First-principles data

niobium incorporated at one Si lattice site 1.5 Å beneath the IrSi(011) surface (Si-terminated), unit cell with b < a < c; rev-vdW-DF2 (remark: a whole plane shifted sideways, so it may depend on the slab's size); z(Nb) − z(top atoms of clean surface) -1.63 Å; Nb offset from the lattice site 0.51 Å; distance from the niobium atom to its nearest iridium neighbor 2.50 Å; distance from the niobium atom to its nearest silicon neighbor 2.77 Å; Nb Bader charge 1.44 e; max. host atom displacement 0.56 Å
substitutional Nb at the Ti site 0.4 Å below the Si/Ti-terminated TiSi(210) surface, axes labelled so that b < c < a; rev-vdW-DF2; z(Nb) − z(top atoms of clean surface) -0.46 Å; Nb offset from the lattice site 0.04 Å; distance from the niobium atom to its nearest silicon neighbor 2.50 Å; distance from the niobium atom to its nearest titanium neighbor 2.94 Å; Nb Bader charge 0.67 e; max. host atom displacement 0.04 Å